Computed values

K3GdAs2S8 (C2/c) / r2SCAN+rVV10 / distance between the nearest arsenic and sulfur atoms: 2.13 Å / distance between the nearest gadolinium and sulfur atoms: 2.79 Å / distance between the nearest potassium and sulfur atoms: 3.12 Å
Sr2AgO3 (Immm) / DFT-r2SCAN / Pugh's ductility index (B/G): 1.94 / compressional wave velocity: 5.32 km s⁻¹ / shear sound velocity: 2.94 km s⁻¹ / Debye velocity: 3.28 km s⁻¹ / θD: 390 K / minimum lattice contribution to the thermal conductivity: 1.0 W m-1 K-1
RbLiBeH4 (P21/m) / DFT-r2SCAN / E_form: -0.35 eV per atom
C₁₅H₂₀Cl₂NRh (P2₁/m) / r2SCAN+rVV10 / EFG Vzz (N): -5.16 ×10²¹ V/m² / electric field gradient asymmetry η at the nitrogen nucleus: 0.20 / N NQCC (absolute value): 2.55 MHz / maximum nitrogen nuclear quadrupole resonance (NQR) frequency: 2.04 MHz / EFG Vzz (Rh): 18.0 ×10²¹ V/m² / electric field gradient asymmetry η at the rhodium nucleus: 0.01